Calculated properties

[HSE06 on r2SCAN+rVV10 geometries] a (111) superlattice of perovskite SrTiO3 and CaTiO3, 3 and 1 cation planes in turn, stress-free (remark: not checked against measurements): energy relative to 0.75 perovskite SrTiO3 + 0.25 perovskite CaTiO3 = 50.7 meV per formula unit